We ran r2SCAN with semicore states on a Zn atom (bonded to 3 O at 1.88 to 1.94 Å) in amorphous InGaZnO4 (cooled at 270 K/ps) (defect-free, quenched sample 6) (remark: such values missed their lab check; a learned potential made the glass) and found that its ⁶⁷Zn quadrupolar coupling constant C_Q is 50.9 MHz.